Compound, Symmetry, System, Theory, Remark, Result
gas-phase dissociation Zn(NHtBu)⁺ → Zn + NHtBu⁺ (rearranged), -, -, ωB97M-V//ωB97X-D3(BJ), not checked against measurements; the ion is at best metastable, fragmentation energy at 0 K -1.75 eV
"Hf0.5Zr0.5O2, tetragonal, S.G. P42/nmc, 6.25% of cation sites occupied by Sn", -, "in-plane lattice fixed to the polar phase's (001) plane at -2% biaxial strain, most stable orientation of this phase, one Hf15Zr15Sn2O64 special quasirandom structure", PBEsol, "the same calculation in r2SCAN+rVV10 missed its lab check; the tetragonal cell is distorted, and is tetragonal only on average", "orientationally averaged static dielectric constant, clamped cell 39.6; static dielectric constant ε_33 along the film normal (fixed strain, 4-fold axis along the normal) 18.8; ε_min^S (static, smallest principal value) 18.7; second-largest principal static permittivity at constant strain 43.0; largest principal static relative permittivity ε^S 56.9"
CCO(a) → CO(a) + C(a) on the rhodium (111) surface, -, -, rev-vdW-DF2, -, "C–C distance at the transition state (breaking bond) 1.84 Å; imaginary frequency of the transition state (magnitude, rigid slab) 453 cm^-1; transition-state net Bader charge of the adsorbate -0.43 e; E_ZPE(TS) − E_ZPE(IS) -0.06 eV"
gaseous HfOCl2⁺, -, "doublet, cation of: dichlorooxohafnium", ωB97X-D3(BJ), -, stockholder (Hirshfeld) charge on Hf 1.17 e; stockholder (Hirshfeld) charge on O -0.14 e; charge on each chlorine atom by Hirshfeld partitioning -0.02 e; Hirshfeld spin on Hf 0.03; Hirshfeld spin on O 0.91; per-atom Cl Hirshfeld spin population 0.03
α-cristobalite SiO2(101) slab with single (Q3) silanols at a coverage of 4.9 nm⁻², -, "C atom (in a molecule with no bond to the surface; bonded to 3 H and N; one of 4 alike) of intact adsorbed Hf(NEtMe)4, surface coverage 0.61 nm⁻²", r2SCAN ΔSCF on r2SCAN+rVV10 geometries, "its lab check passed, but had no case like this; at best metastable, as a reacted form is lower", "E_B(C 1s) (adsorbate-free surface E_vac = 0, calibrated to one experimental line) 290.82 eV"
CH2N adsorbed on Al/Rh-terminated RhAl(110), -, -, rev-vdW-DF2, -, nearest-neighbour C_ads–Rh_surf distance 2.28 Å; nearest-neighbour N_ads–Al_surf distance 1.87 Å; nearest-neighbour N_ads–Rh_surf distance 2.11 Å; length of the C–H bond in the adsorbed state 1.10 Å; length of the C–N bond in the adsorbed state 1.34 Å
gas-phase reaction SiHCl3 + (CH3)2NNH2 → SiCl3NHN(CH3)2 + H2, -, -, PW6B95-D3(BJ)//ωB97X-D3(BJ), -, molar reaction enthalpy Δ_rH at T = 298 K -67.0 kJ/mol
In-Ga-O in the amorphous phase (In:Ga at. ratio 3:1), -, "O atom (bonded to 2 In and 2 Ga at 1.87 to 2.64 Å), sample 2, generated by quenching, no defect introduced", LAK on r2SCAN geometries, such values missed their lab check; a learned potential made the glass, ¹⁷O quadrupole coupling constant (C_Q) 3.52 MHz
"O adsorbed on clean Cu(100), coverage 11.8 nm⁻²", -, "reaction O(g) → O(surface), cell area 1.01 nm²", r2SCAN+rVV10, "this method missed its lab check; a rebuilt layer, which a real surface needn't reach", mean energy of reaction for building up this coverage from zero -4.56 eV
zinc blende AlN with Y on 16.7% of the cation sites, -, "stress-free, one quasi-random Al40Y8N48 cell", r2SCAN+rVV10, -, Bader charge of Al (average) 2.48 e; Bader charge of Y (average) 1.95 e; Bader charge of N (average) -2.39 e
Ru(dmpd)2 adsorbed on Ru(0001), -, "dmpd: 2,4-dimethylpentadienyl", rev-vdW-DF2, -, nearest-neighbour C_ads–Ru_surf distance 2.23 Å; nearest-neighbour H_ads–Ru_surf distance 1.97 Å; longest intra-adsorbate C-H bond length 1.15 Å; longest intra-adsorbate Ru-C bond length 2.47 Å; length of the longest C-C bond within the adsorbed species 1.51 Å; length of the Ru–H bond in the adsorbed state 1.99 Å
amorphous Al2O3 with 7.2 OH/nm², -, "reaction O-H* + Mo(NMe2)4 → O-Mo(NMe2)3* + HNMe2 (Mo(NMe2)4 = tetrakis(dimethylamido)molybdenum) at a full inhibitor layer of bis(dimethylamino)dimethylsilane (bound by SiMe2(NMe2)2 + H* → SiC4H12N* + C2H7N; 1.8 per nm²), less one molecule per cell,, supercell area of 1.11 nm²", HSE06-D3(BJ)//r2SCAN+rVV10, not checked against measurements; an unconfirmed saddle; its electronic state is in doubt; one patch of a glass that a learned potential made; the slab has a lower form, activation barrier from the adsorbed state 0.59 eV
wurtzite GaN, P63mc, "Na on Ga's site, charge +1, spin 3/2, about C3v symmetry", DD-PBE0 on HSE06 geometries, -, total net spin on gallium atoms -0.06 electrons; total net spin on nitrogen atoms 2.99 electrons; total net spin on sodium atoms 0.07 electrons
an O vacancy in a stack of amorphous Al2O3 between TaN(001) electrodes, -, "5.2 Å from the electrode's outer plane at interface 1, in the amorphous Al2O3, at a site bonded to 3 Al, 8.0×10¹³ per cm²", r2SCAN, one site in one model, stable charge state for E_F at the electrode Fermi level 0.00 e; defect-to-electrode electron transfer (Bader charge analysis) 0.05; shortest Al···Al distance across the vacancy site 2.42 Å
amorphous Ga-Zn oxide (Ga:Zn = 1:1), -, "Ga atom (with a share of the trapped electrons; neighbours O at 1.80, 1.88 and 1.90 Å; nearest metal Zn at 2.56 Å; 1.65 Å from the defect) at an O vacancy (charge 0; the missing O was bonded to 1 Ga and 3 Zn; nearest metals Zn at 1.5 Å, Ga at 1.7 Å, Zn at 1.8 Å, Zn at 2.5 Å and Ga at 3.3 Å)", r2SCAN ΔSCF, not checked against measurements; a learned potential made the glass, XPS chemical shift ΔE_b of the Ga 2p level relative to its mean in the defect-free film -0.54 eV
the gas-phase ion-pair formation e⁻ + GeCl2Br → GeClBr⁺ + Cl⁻ + e⁻, -, -, CCSD(T)//ωB97X-D3(BJ), not checked against measurements, thermochemical threshold at 0 K 8.30 eV
"aqueous conversion of [TiO(NH3)(H2O)4]²⁺ (octahedral, singlet) to [Ti(NH3)(OH)2(H2O)3]²⁺ (octahedral, singlet)", -, H₂O(l) used to balance the equation, r2SCAN-D4/SMD//B3LYP-D4 with no outer waters, not checked against measurements, standard ΔG at 25 °C -1.1 kJ/mol
In-Ga-O in the amorphous phase (In:Ga at. ratio 1:5), -, "Ga atom (neighbours O at 1.88, 1.93, 1.93, 1.97 and 2.10 Å; nearest metal In at 3.11 Å; 7.08 Å from the defect) at an O vacancy holding one H (charge 0; as H on metal; the missing O was bonded to 3 Ga; nearest metals Ga at 1.8 Å, Ga at 1.8 Å, Ga at 2.4 Å, Ga at 3.4 Å and Ga at 3.5 Å)", LAK on r2SCAN geometries, not checked against measurements; a learned potential made the glass; the isotropic part lacks core polarization; this form is never the stable one in HSE06, isotropic average Tr(A)/3 of the ⁶⁹Ga hyperfine tensor 26.1 MHz; principal value of A(⁶⁹Ga) with the smallest magnitude 24.4 MHz; ⁶⁹Ga hyperfine coupling A_yy (intermediate-magnitude principal value) 24.7 MHz; ⁶⁹Ga hyperfine coupling A_zz (largest-magnitude principal value) 29.2 MHz
amorphous Ga-Zn oxide (Ga:Zn = 1:5), -, "O atom (bonded to 4 Zn; 3.60 Å from the defect) at an O vacancy holding one H (charge +1; as H on metal; the missing O was bonded to 1 Ga and 2 Zn; nearest metals Ga at 1.9 Å, Zn at 2.0 Å, Zn at 2.6 Å, Zn at 2.8 Å and Zn at 2.9 Å)", r2SCAN, "not checked against measurements; a learned potential made the glass; includes a lasting rearrangement of the glass; without the cell's charged background, about 0.2 eV higher per unit of positive charge; with the core hole its sign may differ", "ΔE_B(O 1s, initial state) with respect to the pristine-film O average 0.36 eV; defect-induced initial-state shift in the O 1s binding energy of the same atom 0.50 eV"
Co/Si-terminated CoSi2(110) with H in a subsurface interstitial position, -, "H: 1.2 at./nm², strongest-binding site 2.15–4.3 Å deep", rev-vdW-DF2, -, "H local vibrational mode (LVM) frequency, lowest of three, host frozen 606 cm^-1; intermediate frequency among the three frozen-host vibrational modes of the hydrogen atom 642 cm^-1; highest of three vibrational eigenfrequencies with only the H atom free to move 2043 cm^-1"
layered hexagonal (held flat) AlN with B on 4.17% of the cation sites, -, "clamped to the wurtzite phase's (0001) plane at -2% biaxial strain, one quasi-random Al46B2N48 cell", r2SCAN+rVV10, -, "volume per cation 18.35 Å^3; axial ratio 1.537; in-plane film stress, averaged over the two in-plane directions (tensile > 0) -45.8 GPa"
low-density a-InGaZnO4 model with ρ = 5.24 g·cm⁻³, -, "O atom (bonded to 2 Ga and 1 Zn; 2.93 Å from the defect) at an O vacancy holding one H (charge +1; as H on metal; the missing O was bonded to 2 Ga and 1 Zn; nearest metals Ga at 1.8 Å, Ga at 1.9 Å, Zn at 2.6 Å, Zn at 3.0 Å and Zn at 3.2 Å)", LAK on r2SCAN geometries, such values missed their lab check; a learned potential made the glass, ¹⁷O quadrupole coupling constant (C_Q) 4.78 MHz
monoclinic ZrO2, P21/c, "interstitial H next to interstitial O, charge 0, spin 1/2, about C1 symmetry, nucleus: Zr with 8 O at 2.06 to 2.36 Å, 4.26 Å from the atom with the most spin", r2SCAN on HSE06 geometries, this charge is never the stable one; the isotropic part lacks core polarization; in a test radical the isotropic part was over 25% off the all-electron value, ⁹¹Zr anisotropic hyperfine coupling constant b (A∥ = a + 2b) -2.13 MHz
atomic S adsorbed on bare TiN(100), -, coverage 0.86 per nm², r2SCAN+rVV10, a bond of the surface opens, net charge of the adsorbed species by Bader partitioning -0.92 e; ΔΦ_ads 1.23 eV; unsigned net spin moment of the adsorbate by Hirshfeld population analysis 0.00 μ_B
V_O–F complex near the a-Al2O3/a-InGaZn4O7 interface, -, "z = 5.2 Å into amorphous Al2O3, with z = 0 at interface 1", HISS, one site in one model; a nearby site is lower; a lower state of another sort isn't counted; includes a wider rearrangement of the stack; a lower structure may be missing; not checked against measurements, "fluorine binding energy (positive when bound, relative to the free atom) for E_F at the top of the valence band of amorphous InGaZn4O7 2.02 eV; binding energy E_b referenced to an isolated F atom, positive for a bound state, for the Fermi level at the middle of the amorphous InGaZn4O7 band gap 3.72 eV; F binding energy with E_F at the conduction band edge of a-InGaZn4O7 (free-atom reference, positive = bound) 5.41 eV"
monoclinic HfO2, P21/c, "H in an interstitial position adjacent to C substituting for O (H_i–C_O), charge -1, at a 4-fold site of O, C1 symmetry, local vibrational mode: the highest of 2, mainly a stretch of C-H", r2SCAN, -, fractional contribution of the defect's hydrogen atom to the kinetic energy of the mode 0.92; fractional contribution of the defect's carbon atom to the kinetic energy of the mode 0.08
gaseous HfClBr2, -, name: dibromochlorohafnium, r2SCAN-D4//ωB97X-D3(BJ), not checked against measurements, VIE 7.93 eV; adiabatic ionisation energy 7.64 eV; vertical electron affinity (VEA) 1.11 eV; adiabatic EA 1.13 eV; anion VDE 1.24 eV
cubic GaAs, -, "H substituting for As (H_As), μ_i = μ_i(pure element) for every species", r2SCAN with HSE06 band edges, not checked against measurements, defect formation enthalpy with the Fermi energy at midgap 3.35 eV; preferred defect charge q with the electron chemical potential at mid-gap 0.00 e
gaseous SbHPh, -, name: hydrido(phenyl)antimony, ωB97M-V//ωB97X-D3(BJ), not checked against measurements, adiabatic ionisation energy 7.45 eV
the reaction EtCpH* → (EtCp)* + H* on Ni/Si-terminated NiSi(111), -, EtCpH: 1-ethylcyclopentadiene, optB88-vdW//rev-vdW-DF2, not checked against measurements, ΔE_rxn (species adsorbed separately) -0.51 eV
aqueous cleavage of the Si-N bond of Si(NH2)2(OH)-NHSiH3 (a cluster model of silicon nitride) by water (helped by acetic acid), -, "3 added explicit waters, c(etchant) = 1 mol/L, associative path instead of the lowest path located", PBE0-D3(BJ)/SMD//B3LYP-D4, this method missed its lab check; ωB97M-V's Si-N barriers are far below those from measured etch rates, maximum Gibbs energy rise from the reactants or any minimum to a later transition state at 25 °C 59.5 kJ/mol
neutral Ti atom interacting with a neutral Ba atom in vacuum, -, "zero of energy at infinitely separated atoms, lowest electronic state obtained", scalar-relativistic CCSD(T), not checked against measurements, pair potential V(r) at r = 0.9 Å 270.0 eV; pair potential V(r) at r = 1 Å 179.3 eV; pair potential V(r) at r = 1.1 Å 118.3 eV; pair potential V(r) at r = 1.2 Å 80.04 eV; pair potential V(r) at r = 1.8 Å 7.853 eV; pair potential V(r) at r = 2 Å 3.314 eV